Computed values

MACE-MPA-0 (machine-learned potential) run on Sn₃SiO₈ in #148, biaxially strained by +2.4% in the (0001) plane finished: E_strain = 18.08 meV per atom, avg. in-plane stress (+ = tension) = 11.03 GPa